First-principles data

We ran HSEsol on trigonal MgAs2O6(11-20) surface [P-31m] (4.8 Å slab) and found that its ionization potential (IP) is 9.0 eV.

We ran r²SCAN on the (100) surface of ScGeSe [P4/nmm] (5.5 Å film) and found that its WF is 4.2 eV.